Computed values

With rSCAN, we obtain for Ag$_{3}$S$_{6}$ScY$_{2}$ in P31m (remark: doubtful: it includes the strain energy of another functional's geometry) a mixing enthalpy with respect to P3m1 YAgS$_{2}$ and P3m1 ScAgS$_{2}$ of 7.156 meV/atom.